Task: estimate the rev-vdW-DF2//r2SCAN+rVV10 result for the reaction O-SiMe3* + HfCl4 → O-HfCl3* + SiMe3Cl (inhibitor's displacement; following O-H* + SiMe3(NMe2) → O-SiMe3* + HNMe2; the grafted Si is bonded to one O of the surface) on alpha-cristobalite SiO$_2$ (101) surface, single silanol coverage 4.9 /nm² (slab model with a 1.63 nm² lateral cell) (remark: not checked against measurements).
Answer: E$_{ads}$ before reaction (negative = bound) -0.88 eV, reaction energy from separated reactants to separated products -0.15 eV, reaction energy from separated reactants to separated products, best site found -0.23 eV, energy of reaction from isolated reactants to adsorbed products, before any product desorbs -0.47 eV and desorption energy of the gas-phase product 0.32 eV

Task: estimate the HSE06-D3(BJ)//r2SCAN+rVV10 result for the reaction SiH2(g) + CH3* → CH2(SiH3)* (insertion in a surface bond) at a surface C atom at a step's edge on otherwise hydrogen-covered (0001) face of 4H-SiC with bilayer steps (with an H-terminated C neighbour, 2.62 nm² supercell) (remark: not checked against measurements; a structure isn't fully relaxed).
Answer: E$_{ads}$ before reaction (negative = bound) -0.91 eV and energy change on going from the separated reactants to the product -2.46 eV

Q: What does ωB97M-V//r2SCAN+rVV10 give for the etch step *HfF4 + HCl(g) → *HfF4-Cl + H (on 1 O) (HCl splitting its H-Cl bond) on fluorinated monoclinic HfO2(-111), with 18.3 F per nm² (at a site where one Hf atom starts bonded to O at 1.96, O at 1.98, O at 2.22, F at 2.01, F at 2.05, F at 2.14, F at 2.34 Å, 1.31 nm² cell) (remark: not checked against measurements; the surface is metastable, as it has a lower form)?
A: The E$_{ads}$ before reaction (negative = bound) is -0.36 eV and the energy change from the separated reactants to the product is 0.69 eV.

Q: What does HSE06-D3(BJ)//r2SCAN+rVV10 with a ωB97M-V cluster correction give for the etch step Cl2(g) → Cl (held as an anion, near the surface but with no covalent bond to it) + Cl (on its neighbour Si and a further Si), with the surface's Si-Si parted (the first reaction of Cl2 near the Si-Si back bond of (*Si)3SiCl) on Cl-terminated Si(111) with one Cl per top-layer Si atom (periodic surface cell, 1.15 nm² in area) (remark: not checked against measurements)?
A: The E$_{ads}$ before reaction (negative = bound) is -0.14 eV and the energy change from the separated reactants to the product is 1.75 eV.